crystal & space group & functional & formation enthalpy [eV/atom] \\
\hline
AgPN₂ & I4̄2d & HSE06 & -0.1 \\
ScBeB & P6₃/mmc & PBEsol & -0.4 \\
Mg(XeF2)2(AsF6)2 & Pbam & r²SCAN+rVV10 & -2.1 \\
K₂TeS₂ & Cmc2₁ & r²SCAN+rVV10 & -1.0 \\
Ba₂Nb₅O₉ & P4/mmm & r2SCAN & -2.8 \\
Cs4Pd & Cmcm & r²SCAN+rVV10 & 0.0 \\
CuAl₅ & Cmcm & optB86b-vdW & 0.0 \\
Ba3Ag2Si2Te8 & I-42d & r²SCAN+rVV10 & -0.9 \\
CdIn2SiP4 & I-42m & r2SCAN & -0.3 \\
TlIn(PO₄)F & Pna2₁ & HSE06 & -2.1 \\
Hf₄IrPt₃Sn₄ & P4̄3m & r2SCAN & -1.0 \\
Cu₃AlTe₂I₂ & P4̄m2 & r2SCAN & -0.3 \\
LiGeTe₂ & R3̄m & r²SCAN+rVV10 & -0.4 \\
Mg2Sn3O8 & P63mc & HSE06 & -2.0 \\
Fe₄Ru₄AlSi₇ & P4̄3m & r2SCAN & -0.4 \\
CeHfGeO₆ & P312 & r2SCAN & -3.0 \\
Mg3Al4C4S & P63/mmc & r2SCAN & -0.4 \\
Ca₂ZrSnN₄ & R3̄m & r²SCAN+rVV10 & -1.3 \\
Ta2OsAl3 & P63/mmc & PBEsol & -0.4 \\
HgCd2ZnSb4 & Pc & HSE06 & -0.1 \\
ZnSi₃P₂ & I4̄m2 & r2SCAN & -0.2 \\
Ca₄Nd₂Sn₂CO & P4/mmm & r2SCAN & -1.2 \\
Y3O3N & R-3m & HSE06 & -3.0 \\
NiBi₂ & Fm3̄m & r²SCAN+rVV10 & 0.1 \\